First-principles data

| compound | system | theory | remark | smallest bond length d(Al–Al) [Å] | upper end of the Al–Al bond-length range [Å] | surface–adsorbate Al–N bond length [Å] |
|---|---|---|---|---|---|---|
| bare Al(111) | surface Al atom (bonded to 6 Al, and to N of the adsorbate; 0.7 Å above the adsorbate-free surface's top heavy atom) beside the adsorbed product of the step SiH3(NiPr2) → SiH3* + NiPr2*, coverage 0.91 per nm² | r²SCAN+rVV10 | the product may have lower forms | 2.88 | 2.94 | 1.84 |